Relaxed structures from a DFT study of these cases:
- a 2-atom Ni cluster on bare RuO2(110)
- a single Ni adatom on bare RuO2(110)
- a 3-atom Ni cluster on bare RuO2(110)
- a 4-atom Ni cluster on bare RuO2(110)
- a 5-atom Ni cluster on bare RuO2(110)
- a 6-atom Ni cluster on bare RuO2(110)

They can include metastable forms and reference structures, such as a clean host or a free molecule. Learned potentials proposed many of the starting structures, and made any amorphous part.

A slab (NiO72Ru36, net moment 3.1 μB), relaxed in PBEsol with the first 36 atoms held:
109
Lattice="11.253 0 0 -4.1649 10.4539 0 0 0 27.3" pbc="T T F"
O 0 0 2
O 8.684 1.742 2
O 6.114 3.484 2
O 3.544 5.227 2
O 0.975 6.969 2
O -1.595 8.711 2
O 2.367 0.725 3.229
Ru 4.342 0.871 3.229
Ru 9.968 0.871 3.229
O 6.316 1.017 3.229
O -0.202 2.467 3.229
Ru 1.772 2.613 3.229
Ru 7.399 2.613 3.229
O 3.747 2.759 3.229
O 8.481 4.21 3.229
Ru -0.797 4.356 3.229
Ru 4.829 4.356 3.229
O 1.177 4.502 3.229
O 5.912 5.952 3.229
Ru 2.259 6.098 3.229
Ru 7.886 6.098 3.229
O -1.393 6.244 3.229
O 3.342 7.694 3.229
Ru -0.31 7.84 3.229
Ru 5.316 7.84 3.229
O 7.291 7.986 3.229
O 0.772 9.437 3.229
Ru -2.88 9.582 3.229
Ru 2.747 9.582 3.229
O 4.721 9.728 3.229
O 0 0 4.457
O 8.684 1.742 4.457
O 6.114 3.484 4.457
O 3.544 5.227 4.457
O 0.975 6.969 4.457
O -1.595 8.711 4.457
O 4.343 0.87 5.106
O 1.773 2.621 5.109
O -0.798 4.358 5.11
O 7.89 6.1 5.109
O 5.318 7.841 5.109
O 2.75 9.584 5.108
Ru 5.627 0 6.311
Ru 3.056 1.748 6.313
Ru 0.488 3.487 6.319
Ru -2.08 5.228 6.319
Ru 6.604 6.971 6.314
Ru 4.033 8.712 6.316
Ru 0.002 0.002 6.405
O 1.968 0.141 6.372
O 6.715 1.608 6.377
Ru 8.685 1.743 6.395
O -0.601 1.88 6.375
O 4.146 3.347 6.374
Ru 6.115 3.487 6.404
O 8.082 3.623 6.375
O 1.578 5.09 6.378
Ru 3.548 5.224 6.392
O 5.517 5.365 6.369
O -0.988 6.833 6.38
Ru 0.981 6.969 6.397
O 2.948 7.105 6.372
O 7.691 8.578 6.374
Ru -1.593 8.714 6.396
O 0.376 8.848 6.368
O 5.122 10.318 6.375
O 4.338 0.866 7.522
O 1.756 2.601 7.536
O -0.797 4.354 7.538
O 7.883 6.098 7.534
O 5.319 7.842 7.532
O 2.746 9.578 7.531
O 0.003 0 8.327
O 8.688 1.742 8.318
O 6.119 3.486 8.333
O 3.553 5.224 8.319
O 0.977 6.995 8.33
O -1.602 8.719 8.317
Ru 4.349 0.861 9.383
Ru 1.78 2.561 9.432
Ru -0.839 4.343 9.413
Ru 7.868 6.094 9.399
Ru 5.331 7.849 9.397
Ru 2.749 9.589 9.398
O 6.303 0.986 9.534
O 3.744 2.72 9.538
O 1.119 4.487 9.541
O 3.383 7.733 9.54
O 4.704 9.709 9.544
O 2.392 0.738 9.588
Ru 9.955 0.88 9.619
O -0.198 2.487 9.568
Ru 7.398 2.599 9.609
O 8.471 4.227 9.552
Ru 4.811 4.358 9.628
O 5.906 5.983 9.568
O -1.428 6.213 9.558
Ru 2.306 6.159 9.565
Ru -0.329 7.841 9.613
O 7.281 7.958 9.552
O 0.788 9.455 9.553
Ru -2.87 9.564 9.623
O 8.67 1.732 10.737
O 6.1 3.466 10.656
O 0.972 6.97 10.661
O -1.605 8.685 10.744
O 7.087 10.452 10.661
O 3.573 5.165 10.939
Ni 1.988 4.314 11.153

A slab (NiO72Ru36, net moment 3.2 μB), relaxed in PBEsol with the first 36 atoms held:
109
Lattice="11.253 0 0 -4.1649 10.4539 0 0 0 27.3" pbc="T T F"
O 0 0 2
O 8.684 1.742 2
O 6.114 3.484 2
O 3.544 5.227 2
O 0.975 6.969 2
O -1.595 8.711 2
O 2.367 0.725 3.229
Ru 4.342 0.871 3.229
Ru 9.968 0.871 3.229
O 6.316 1.017 3.229
O -0.202 2.467 3.229
Ru 1.772 2.613 3.229
Ru 7.399 2.613 3.229
O 3.747 2.759 3.229
O 8.481 4.21 3.229
Ru -0.797 4.356 3.229
Ru 4.829 4.356 3.229
O 1.177 4.502 3.229
O 5.912 5.952 3.229
Ru 2.259 6.098 3.229
Ru 7.886 6.098 3.229
O -1.393 6.244 3.229
O 3.342 7.694 3.229
Ru -0.31 7.84 3.229
Ru 5.316 7.84 3.229
O 7.291 7.986 3.229
O 0.772 9.437 3.229
Ru -2.88 9.582 3.229
Ru 2.747 9.582 3.229
O 4.721 9.728 3.229
O 0 0 4.457
O 8.684 1.742 4.457
O 6.114 3.484 4.457
O 3.544 5.227 4.457
O 0.975 6.969 4.457
O -1.595 8.711 4.457
O 4.343 0.868 5.106
O 1.772 2.62 5.109
O -0.8 4.358 5.109
O 7.89 6.1 5.109
O 5.319 7.841 5.108
O 2.749 9.583 5.107
Ru 5.627 0 6.31
Ru 3.055 1.747 6.312
Ru 0.487 3.486 6.318
Ru -2.08 5.228 6.318
Ru 6.605 6.971 6.312
Ru 4.033 8.712 6.314
Ru 0.001 0.001 6.405
O 1.968 0.139 6.374
O 6.714 1.609 6.377
Ru 8.684 1.743 6.4
O -0.602 1.88 6.376
O 4.146 3.346 6.373
Ru 6.114 3.487 6.407
O 8.082 3.623 6.378
O 1.578 5.088 6.375
Ru 3.549 5.223 6.393
O 5.517 5.365 6.369
O -0.988 6.833 6.382
Ru 0.982 6.967 6.4
O 2.948 7.104 6.372
O 7.693 8.576 6.374
Ru -1.593 8.714 6.401
O 0.376 8.847 6.373
O 5.121 10.318 6.375
O 4.338 0.867 7.521
O 1.757 2.602 7.534
O -0.798 4.354 7.537
O 7.884 6.098 7.533
O 5.319 7.841 7.528
O 2.747 9.58 7.529
O 8.68 1.745 8.323
O 6.117 3.484 8.333
O 3.552 5.22 8.315
O 0.978 6.989 8.332
O -1.598 8.712 8.324
O -4.164 10.452 8.326
Ru 4.346 0.859 9.383
Ru 1.777 2.558 9.428
Ru -0.84 4.34 9.413
Ru 7.866 6.094 9.4
Ru 5.328 7.848 9.393
Ru 2.749 9.588 9.399
O 6.299 0.984 9.536
O 3.741 2.717 9.54
O 1.12 4.485 9.545
O 3.379 7.732 9.532
O 7.277 7.959 9.546
O 4.704 9.708 9.539
O 2.387 0.735 9.582
Ru 9.963 0.872 9.618
O -0.199 2.484 9.564
Ru 7.391 2.602 9.608
O 8.469 4.227 9.551
Ru 4.802 4.362 9.633
O 5.904 5.983 9.568
O -1.43 6.209 9.559
Ru 2.31 6.154 9.564
Ru -0.321 7.833 9.614
O 0.788 9.454 9.552
Ru -2.882 9.568 9.621
O 8.668 1.729 10.716
O 6.092 3.467 10.654
O 0.977 6.967 10.668
O -1.607 8.68 10.718
O 7.084 10.45 10.692
O 3.577 5.162 10.96
Ni 1.989 4.322 11.161

A slab (NiO72Ru36, net moment 3.5 μB), relaxed in PBEsol with the first 36 atoms held:
109
Lattice="11.253 0 0 -4.1649 10.4539 0 0 0 27.3" pbc="T T F"
O 0 0 2
O 8.684 1.742 2
O 6.114 3.484 2
O 3.544 5.227 2
O 0.975 6.969 2
O -1.595 8.711 2
O 2.367 0.725 3.229
Ru 4.342 0.871 3.229
Ru 9.968 0.871 3.229
O 6.316 1.017 3.229
O -0.202 2.467 3.229
Ru 1.772 2.613 3.229
Ru 7.399 2.613 3.229
O 3.747 2.759 3.229
O 8.481 4.21 3.229
Ru -0.797 4.356 3.229
Ru 4.829 4.356 3.229
O 1.177 4.502 3.229
O 5.912 5.952 3.229
Ru 2.259 6.098 3.229
Ru 7.886 6.098 3.229
O -1.393 6.244 3.229
O 3.342 7.694 3.229
Ru -0.31 7.84 3.229
Ru 5.316 7.84 3.229
O 7.291 7.986 3.229
O 0.772 9.437 3.229
Ru -2.88 9.582 3.229
Ru 2.747 9.582 3.229
O 4.721 9.728 3.229
O 0 0 4.457
O 8.684 1.742 4.457
O 6.114 3.484 4.457
O 3.544 5.227 4.457
O 0.975 6.969 4.457
O -1.595 8.711 4.457
O 4.342 0.871 5.108
O 1.773 2.611 5.108
O -0.799 4.355 5.108
O 7.886 6.098 5.108
O 5.318 7.841 5.108
O 2.746 9.585 5.108
Ru 5.627 0.003 6.314
Ru 3.057 1.739 6.314
Ru 0.486 3.483 6.312
Ru 9.168 5.225 6.314
Ru 6.604 6.97 6.314
Ru 4.033 8.713 6.312
Ru 0.001 -0.001 6.4
O 1.971 0.133 6.379
O 6.713 1.609 6.379
Ru 8.683 1.742 6.4
O -0.602 1.878 6.372
O 4.144 3.347 6.372
Ru 6.11 3.487 6.407
O 8.078 3.622 6.379
O 1.575 5.088 6.371
Ru 3.544 5.227 6.389
O 5.513 5.365 6.372
O -0.993 6.831 6.372
Ru 0.975 6.969 6.389
O 2.944 7.108 6.371
O 7.694 8.574 6.379
Ru -1.591 8.709 6.407
O 0.375 8.848 6.372
O 5.121 10.318 6.372
O 4.342 0.871 7.532
O 1.771 2.609 7.526
O -0.801 4.353 7.526
O 7.886 6.098 7.532
O 5.32 7.843 7.526
O 2.748 9.587 7.526
O 8.682 1.743 8.323
O 6.118 3.482 8.35
O 3.572 5.208 8.317
O 0.947 6.988 8.317
O -1.599 8.714 8.35
O -4.163 10.453 8.323
Ru 4.342 0.871 9.398
Ru 1.772 2.614 9.39
Ru -0.796 4.356 9.39
Ru 7.886 6.098 9.398
Ru 5.315 7.84 9.39
Ru 2.747 9.582 9.39
O 1.165 4.483 9.488
Ru 2.26 6.098 9.509
O 3.354 7.713 9.488
O 2.385 0.753 9.557
Ru 9.969 0.871 9.627
O 6.299 0.989 9.557
O -0.183 2.495 9.555
Ru 7.406 2.609 9.62
O 3.729 2.74 9.551
O 8.501 4.236 9.556
Ru 4.828 4.356 9.616
O 5.923 5.976 9.551
O -1.404 6.22 9.551
Ru -0.309 7.839 9.616
O 7.271 7.96 9.557
O 0.79 9.456 9.551
Ru -2.887 9.587 9.62
O 4.702 9.7 9.555
O 11.248 0.003 10.716
O 8.689 1.739 10.715
O 6.118 3.482 10.679
O -1.599 8.714 10.679
O 3.546 5.226 10.874
O 0.973 6.971 10.875
Ni 2.26 6.099 11.787

A slab (NiO72Ru36, net moment 8.9 μB), relaxed in r2SCAN+rVV10 with the first 36 atoms held:
109
Lattice="11.253 0 0 -4.1649 10.4539 0 0 0 27.3" pbc="T T F"
O 0 0 2
O 8.684 1.742 2
O 6.114 3.484 2
O 3.544 5.227 2
O 0.975 6.969 2
O -1.595 8.711 2
O 2.367 0.725 3.229
Ru 4.342 0.871 3.229
Ru 9.968 0.871 3.229
O 6.316 1.017 3.229
O -0.202 2.467 3.229
Ru 1.772 2.613 3.229
Ru 7.399 2.613 3.229
O 3.747 2.759 3.229
O 8.481 4.21 3.229
Ru -0.797 4.356 3.229
Ru 4.829 4.356 3.229
O 1.177 4.502 3.229
O 5.912 5.952 3.229
Ru 2.259 6.098 3.229
Ru 7.886 6.098 3.229
O -1.393 6.244 3.229
O 3.342 7.694 3.229
Ru -0.31 7.84 3.229
Ru 5.316 7.84 3.229
O 7.291 7.986 3.229
O 0.772 9.437 3.229
Ru -2.88 9.582 3.229
Ru 2.747 9.582 3.229
O 4.721 9.728 3.229
O 0 0 4.457
O 8.684 1.742 4.457
O 6.114 3.484 4.457
O 3.544 5.227 4.457
O 0.975 6.969 4.457
O -1.595 8.711 4.457
O 4.339 0.871 5.1
O 1.772 2.619 5.103
O -0.798 4.355 5.103
O 7.886 6.094 5.103
O 5.316 7.836 5.101
O 2.747 9.581 5.101
Ru 5.626 -0.001 6.324
Ru 3.054 1.749 6.33
Ru 0.491 3.487 6.334
Ru 9.17 5.223 6.331
Ru 6.601 6.966 6.325
Ru 4.029 8.707 6.327
O 1.974 0.149 6.38
O 6.71 1.595 6.385
Ru 8.687 1.737 6.42
O -0.592 1.886 6.385
O 4.14 3.338 6.381
Ru 6.113 3.482 6.415
O 8.09 3.625 6.389
O 1.569 5.084 6.386
Ru 3.545 5.224 6.418
O 5.52 5.37 6.378
O -1.004 6.823 6.378
Ru 0.969 6.97 6.409
O 2.946 7.113 6.385
O 7.682 8.564 6.375
Ru -1.598 8.712 6.415
O 0.375 8.859 6.374
O 5.116 10.303 6.379
Ru -4.163 10.452 6.418
O 4.335 0.86 7.559
O 1.767 2.623 7.573
O -0.794 4.356 7.573
O 7.881 6.094 7.57
O 5.315 7.834 7.564
O 2.744 9.575 7.564
O 8.695 1.724 8.348
O 3.548 5.216 8.339
O 0.947 6.983 8.34
O -1.609 8.706 8.344
O -4.155 10.441 8.347
O 6.105 3.478 8.35
Ru 4.352 0.844 9.41
Ru -0.842 4.331 9.428
Ru 7.859 6.081 9.425
Ru 5.323 7.83 9.417
Ru 2.747 9.576 9.42
Ru 1.773 2.541 9.466
O 2.388 0.713 9.641
O 6.307 0.984 9.589
O -0.196 2.466 9.636
Ru 7.398 2.588 9.648
O 3.748 2.698 9.58
O 8.467 4.208 9.587
Ru 4.822 4.32 9.65
O 5.896 5.951 9.645
O -1.44 6.206 9.633
Ru 2.268 6.163 9.561
O 3.362 7.709 9.573
O 7.27 7.951 9.623
O 0.783 9.437 9.634
O 4.71 9.692 9.611
Ru 9.973 0.849 9.668
O 1.145 4.5 9.676
Ru -0.342 7.834 9.688
Ru -2.887 9.56 9.679
O 8.687 1.712 10.771
O 6.098 3.449 10.756
O 0.939 6.988 10.768
O -1.615 8.692 10.82
O -4.156 10.431 10.802
O 3.501 5.127 10.893
Ni 1.99 4.195 11.348

A slab (NiO72Ru36, net moment 7.5 μB), relaxed in RPBE with the first 36 atoms held:
109
Lattice="11.253 0 0 -4.1649 10.4539 0 0 0 27.3" pbc="T T F"
O 0 0 2
O 8.684 1.742 2
O 6.114 3.484 2
O 3.544 5.227 2
O 0.975 6.969 2
O -1.595 8.711 2
O 2.367 0.725 3.229
Ru 4.342 0.871 3.229
Ru 9.968 0.871 3.229
O 6.316 1.017 3.229
O -0.202 2.467 3.229
Ru 1.772 2.613 3.229
Ru 7.399 2.613 3.229
O 3.747 2.759 3.229
O 8.481 4.21 3.229
Ru -0.797 4.356 3.229
Ru 4.829 4.356 3.229
O 1.177 4.502 3.229
O 5.912 5.952 3.229
Ru 2.259 6.098 3.229
Ru 7.886 6.098 3.229
O -1.393 6.244 3.229
O 3.342 7.694 3.229
Ru -0.31 7.84 3.229
Ru 5.316 7.84 3.229
O 7.291 7.986 3.229
O 0.772 9.437 3.229
Ru -2.88 9.582 3.229
Ru 2.747 9.582 3.229
O 4.721 9.728 3.229
O 0 0 4.457
O 8.684 1.742 4.457
O 6.114 3.484 4.457
O 3.544 5.227 4.457
O 0.975 6.969 4.457
O -1.595 8.711 4.457
O 4.341 0.866 5.144
O 1.769 2.617 5.146
O -0.801 4.356 5.149
O 7.892 6.098 5.148
O 5.319 7.84 5.144
O 2.747 9.584 5.144
Ru 5.626 0 6.385
O 1.969 0.14 6.448
O 6.71 1.606 6.45
Ru 3.051 1.746 6.39
O -0.602 1.883 6.45
O 4.143 3.341 6.434
Ru 0.488 3.484 6.396
O 1.573 5.083 6.436
Ru -2.08 5.226 6.399
O 5.519 5.369 6.434
Ru 6.607 6.97 6.386
O 2.949 7.107 6.438
O 7.69 8.572 6.445
Ru 4.032 8.711 6.388
O 0.377 8.847 6.448
O 5.117 10.313 6.445
Ru -0.001 0.001 6.481
Ru 8.682 1.742 6.479
Ru 6.111 3.488 6.484
O 8.082 3.624 6.455
Ru 3.547 5.222 6.452
O -0.991 6.829 6.454
Ru 0.981 6.965 6.478
Ru -1.594 8.711 6.481
O 4.335 0.869 7.642
O 5.319 7.842 7.649
O 2.748 9.578 7.649
O 1.759 2.603 7.662
O -0.788 4.361 7.666
O 7.882 6.098 7.659
O 8.677 1.742 8.448
O 3.539 5.211 8.41
O -1.599 8.702 8.449
O 7.085 10.45 8.448
O 6.102 3.49 8.455
O 0.982 6.965 8.456
Ru 4.34 0.854 9.535
Ru 5.324 7.845 9.542
Ru 2.745 9.579 9.549
Ru 1.767 2.562 9.591
Ru -0.838 4.336 9.572
Ru 7.856 6.092 9.557
O 2.384 0.727 9.74
O 6.295 0.987 9.714
O 3.727 2.714 9.711
O 8.463 4.225 9.702
Ru 2.334 6.122 9.748
O -1.432 6.205 9.742
O 3.379 7.721 9.688
O 7.275 7.962 9.74
O 0.786 9.444 9.721
O 4.701 9.704 9.728
Ru 9.958 0.866 9.813
O -0.206 2.481 9.758
Ru 7.374 2.61 9.768
Ru 4.757 4.37 9.808
O 1.149 4.477 9.822
O 5.886 5.98 9.759
Ru -0.31 7.817 9.783
Ru -2.886 9.572 9.8
O 8.665 1.735 10.921
O 6.066 3.483 10.852
O 1.008 6.964 10.875
O -1.595 8.691 10.91
O 7.084 10.453 10.934
O 3.513 5.148 11.212
Ni 1.945 4.215 11.557

A slab (Ni2O72Ru36, net moment 4.4 μB), relaxed in PBEsol with the first 36 atoms held:
110
Lattice="11.253 0 0 -4.1649 10.4539 0 0 0 27.3" pbc="T T F"
O 0 0 2
O 8.684 1.742 2
O 6.114 3.484 2
O 3.544 5.227 2
O 0.975 6.969 2
O -1.595 8.711 2
O 2.367 0.725 3.229
Ru 4.342 0.871 3.229
Ru 9.968 0.871 3.229
O 6.316 1.017 3.229
O -0.202 2.467 3.229
Ru 1.772 2.613 3.229
Ru 7.399 2.613 3.229
O 3.747 2.759 3.229
O 8.481 4.21 3.229
Ru -0.797 4.356 3.229
Ru 4.829 4.356 3.229
O 1.177 4.502 3.229
O 5.912 5.952 3.229
Ru 2.259 6.098 3.229
Ru 7.886 6.098 3.229
O -1.393 6.244 3.229
O 3.342 7.694 3.229
Ru -0.31 7.84 3.229
Ru 5.316 7.84 3.229
O 7.291 7.986 3.229
O 0.772 9.437 3.229
Ru -2.88 9.582 3.229
Ru 2.747 9.582 3.229
O 4.721 9.728 3.229
O 0 0 4.457
O 8.684 1.742 4.457
O 6.114 3.484 4.457
O 3.544 5.227 4.457
O 0.975 6.969 4.457
O -1.595 8.711 4.457
O 4.348 0.866 5.104
O 1.761 2.621 5.101
O -0.803 4.359 5.108
O 7.884 6.099 5.11
O 5.317 7.839 5.111
O 2.756 9.576 5.11
Ru 3.059 1.741 6.3
Ru 0.482 3.488 6.308
Ru 9.168 5.229 6.322
Ru 6.6 6.969 6.317
Ru 4.035 8.709 6.324
Ru 1.466 10.45 6.31
O 1.97 0.139 6.372
O 6.716 1.603 6.379
Ru 8.684 1.744 6.398
O -0.6 1.877 6.376
O 4.144 3.345 6.372
Ru 6.11 3.483 6.396
O 8.08 3.623 6.377
O 1.578 5.09 6.376
Ru 3.547 5.225 6.404
O 5.513 5.365 6.373
O -0.996 6.834 6.377
Ru 0.973 6.968 6.398
O 2.942 7.104 6.384
O 7.689 8.574 6.372
Ru -1.595 8.715 6.396
O 0.376 8.848 6.378
O 5.122 10.318 6.384
Ru -4.162 10.452 6.404
O 4.34 0.872 7.514
O 1.769 2.615 7.508
O -0.806 4.361 7.54
O 7.884 6.099 7.541
O 5.323 7.835 7.547
O 2.755 9.576 7.536
O 8.707 1.753 8.327
O 6.102 3.485 8.32
O 3.557 5.235 8.334
O 0.973 6.943 8.327
O -1.601 8.722 8.32
O 7.086 10.439 8.334
Ru 4.274 0.917 9.42
Ru 1.736 2.638 9.366
Ru -0.812 4.365 9.413
Ru 7.871 6.108 9.404
Ru 5.342 7.822 9.418
Ru 2.768 9.568 9.42
O 2.346 0.781 9.527
O 6.327 0.992 9.531
O 3.686 2.758 9.527
O 0.8 9.435 9.531
Ru 9.967 0.863 9.607
O -0.208 2.503 9.551
Ru 7.42 2.658 9.586
Ru 4.838 4.322 9.632
O 8.484 4.252 9.561
O 1.141 4.494 9.55
O 5.933 5.947 9.61
Ru 2.266 6.102 9.607
O -1.431 6.225 9.561
O 3.383 7.712 9.56
Ru -0.343 7.804 9.586
O 7.303 7.968 9.609
Ru -2.846 9.586 9.632
O 4.72 9.683 9.56
O 0.011 0.005 10.673
O 8.678 1.732 10.69
O 3.543 5.214 10.673
O 0.982 6.978 10.69
O 6.018 3.329 10.901
O -1.487 8.857 10.902
Ni 5.694 1.483 11.249
Ni 0.108 9.84 11.248

A slab (Ni2O72Ru36, net moment 4.6 μB), relaxed in PBEsol with the first 36 atoms held:
110
Lattice="11.253 0 0 -4.1649 10.4539 0 0 0 27.3" pbc="T T F"
O 0 0 2
O 8.684 1.742 2
O 6.114 3.484 2
O 3.544 5.227 2
O 0.975 6.969 2
O -1.595 8.711 2
O 2.367 0.725 3.229
Ru 4.342 0.871 3.229
Ru 9.968 0.871 3.229
O 6.316 1.017 3.229
O -0.202 2.467 3.229
Ru 1.772 2.613 3.229
Ru 7.399 2.613 3.229
O 3.747 2.759 3.229
O 8.481 4.21 3.229
Ru -0.797 4.356 3.229
Ru 4.829 4.356 3.229
O 1.177 4.502 3.229
O 5.912 5.952 3.229
Ru 2.259 6.098 3.229
Ru 7.886 6.098 3.229
O -1.393 6.244 3.229
O 3.342 7.694 3.229
Ru -0.31 7.84 3.229
Ru 5.316 7.84 3.229
O 7.291 7.986 3.229
O 0.772 9.437 3.229
Ru -2.88 9.582 3.229
Ru 2.747 9.582 3.229
O 4.721 9.728 3.229
O 0 0 4.457
O 8.684 1.742 4.457
O 6.114 3.484 4.457
O 3.544 5.227 4.457
O 0.975 6.969 4.457
O -1.595 8.711 4.457
O 4.33 0.874 5.108
O 1.765 2.612 5.11
O -0.799 4.35 5.11
O 7.89 6.088 5.108
O 5.323 7.828 5.103
O 2.739 9.579 5.104
Ru 3.049 1.745 6.317
Ru 0.484 3.482 6.319
Ru 9.171 5.22 6.32
Ru 6.608 6.961 6.307
Ru 4.023 8.71 6.302
Ru 1.462 10.449 6.309
O 1.964 0.132 6.389
O 6.711 1.6 6.366
Ru 8.68 1.734 6.395
O -0.604 1.876 6.378
O 4.145 3.347 6.374
Ru 6.114 3.479 6.401
O 8.082 3.615 6.38
O 1.571 5.086 6.369
Ru 3.538 5.225 6.403
O 5.508 5.359 6.384
O -0.996 6.827 6.369
Ru 0.972 6.966 6.395
O 2.941 7.105 6.375
O 7.688 8.573 6.372
Ru -1.596 8.706 6.4
O 0.371 8.847 6.376
O 5.114 10.31 6.362
Ru 7.082 10.452 6.403
O 4.342 0.884 7.514
O 1.763 2.619 7.548
O -0.799 4.352 7.544
O 7.895 6.089 7.543
O 5.323 7.838 7.497
O 2.748 9.586 7.526
O 8.666 1.711 8.319
O 6.107 3.482 8.333
O 3.518 5.184 8.334
O 0.967 6.951 8.319
O -1.625 8.681 8.329
O 7.071 10.447 8.335
Ru 5.334 7.802 9.348
Ru 4.302 0.852 9.378
Ru 1.73 2.612 9.42
Ru -0.798 4.339 9.403
Ru 7.903 6.073 9.416
O 0.742 9.455 9.45
O 2.352 0.749 9.517
O 5.941 5.948 9.531
O 3.388 7.662 9.46
Ru 2.75 9.509 9.479
O 4.713 9.649 9.537
Ru 9.907 0.844 9.634
O 6.264 0.988 9.597
O -0.235 2.473 9.601
Ru 7.42 2.608 9.603
O 3.695 2.715 9.572
O 8.509 4.206 9.564
Ru 4.814 4.334 9.607
O 1.139 4.491 9.626
Ru 2.241 6.112 9.617
O -1.385 6.202 9.606
Ru -0.295 7.833 9.609
O 7.281 7.932 9.553
Ru -2.896 9.57 9.601
O 6.111 3.474 10.68
O 3.542 5.233 10.675
O -1.589 8.718 10.672
O 7.065 10.436 10.668
O 8.555 1.561 10.933
O 1.141 7.248 10.896
Ni 7.052 0.497 11.343
Ni 2.086 8.673 11.574

A slab (Ni2O72Ru36, net moment 5.3 μB), relaxed in PBEsol with the first 36 atoms held:
110
Lattice="11.253 0 0 -4.1649 10.4539 0 0 0 27.3" pbc="T T F"
O 0 0 2
O 8.684 1.742 2
O 6.114 3.484 2
O 3.544 5.227 2
O 0.975 6.969 2
O -1.595 8.711 2
O 2.367 0.725 3.229
Ru 4.342 0.871 3.229
Ru 9.968 0.871 3.229
O 6.316 1.017 3.229
O -0.202 2.467 3.229
Ru 1.772 2.613 3.229
Ru 7.399 2.613 3.229
O 3.747 2.759 3.229
O 8.481 4.21 3.229
Ru -0.797 4.356 3.229
Ru 4.829 4.356 3.229
O 1.177 4.502 3.229
O 5.912 5.952 3.229
Ru 2.259 6.098 3.229
Ru 7.886 6.098 3.229
O -1.393 6.244 3.229
O 3.342 7.694 3.229
Ru -0.31 7.84 3.229
Ru 5.316 7.84 3.229
O 7.291 7.986 3.229
O 0.772 9.437 3.229
Ru -2.88 9.582 3.229
Ru 2.747 9.582 3.229
O 4.721 9.728 3.229
O 0 0 4.457
O 8.684 1.742 4.457
O 6.114 3.484 4.457
O 3.544 5.227 4.457
O 0.975 6.969 4.457
O -1.595 8.711 4.457
O 4.342 0.872 5.109
O 1.772 2.613 5.109
O -0.797 4.355 5.109
O 7.885 6.098 5.109
O 5.316 7.84 5.109
O 2.747 9.582 5.109
Ru 5.627 0 6.315
Ru 3.057 1.744 6.316
Ru 0.488 3.483 6.315
Ru -2.082 5.227 6.315
Ru 6.6 6.969 6.316
Ru 4.033 8.712 6.316
O 1.969 0.137 6.372
O 6.715 1.605 6.372
Ru 8.684 1.742 6.398
O -0.6 1.877 6.378
O 4.145 3.349 6.378
Ru 6.114 3.484 6.398
O 8.082 3.621 6.372
O 1.576 5.09 6.372
Ru 3.542 5.228 6.402
O 5.511 5.364 6.378
O -0.994 6.832 6.374
Ru 0.976 6.968 6.39
O 2.943 7.106 6.373
O 7.69 8.574 6.372
Ru -1.596 8.712 6.39
O 0.373 8.848 6.374
O 5.122 10.317 6.378
Ru -4.162 10.452 6.402
O 4.342 0.872 7.53
O 1.773 2.614 7.534
O -0.797 4.355 7.53
O 7.885 6.098 7.53
O 5.316 7.84 7.534
O 2.748 9.582 7.53
O -0.001 0.001 8.342
O 8.684 1.742 8.32
O 6.114 3.484 8.32
O 3.545 5.226 8.342
O 0.993 6.957 8.317
O -1.614 8.724 8.317
Ru 4.34 0.87 9.394
Ru 1.772 2.613 9.399
Ru -0.796 4.357 9.394
Ru 7.887 6.1 9.394
Ru 5.316 7.84 9.399
Ru 2.746 9.581 9.394
O 6.298 0.99 9.55
O 8.5 4.237 9.55
O -1.408 6.222 9.512
Ru -0.31 7.84 9.534
O 0.787 9.459 9.512
O 2.38 0.745 9.553
Ru 9.956 0.879 9.623
O -0.186 2.496 9.556
Ru 7.399 2.613 9.62
O 3.731 2.731 9.556
Ru 4.841 4.347 9.623
O 1.165 4.482 9.553
O 5.932 5.977 9.556
Ru 2.279 6.085 9.612
O 3.356 7.713 9.553
O 7.277 7.967 9.553
Ru -2.899 9.596 9.612
O 4.7 9.703 9.556
O 11.238 0.01 10.697
O 8.678 1.746 10.719
O 6.12 3.481 10.718
O 3.559 5.217 10.697
O 0.946 6.989 10.797
O -1.565 8.692 10.797
Ni -0.31 7.841 11.837
Ni -0.307 7.843 13.974
